Compound; Space group; Theory; Bulk modulus [GPa]
MnSc2ZrS6; R3; DFT (r2SCAN); 83